G0W0 with spin-orbit coupling run on NaGaI4 (I-4) finished: theoretical band gap = 4.8 eV